Compound; Space group; System; Method; Result
Sn2WS4Se2; P-1; P-1 configuration; rVV10; "electronic density of states near the Fermi level (within about 0.4 eV) 0.285 states/eV per atom; total energy with respect to the C2/m-ordered phase -54.78 meV/atom"
MgCdZn4O6; P3m1; -; SevenNet-l3i5 (machine-learned potential); wavenumber of the lowest-lying optical phonon at the Brillouin zone centre (negative if imaginary) 37.14 1/cm
MnTeS2; R-3m; biaxially strained by +2% in the (0001) plane, cell otherwise fixed; r²SCAN-L; net magnetic moment μ 0.55 μB/atom
MoNi4; R-3m; on the lattice of MoPd4; r2SCAN; "average nearest-neighbor distance ⟨dNN⟩ 2.714 Å; Ni-site bond length averaged over the 12 nearest neighbours 2.763 Å"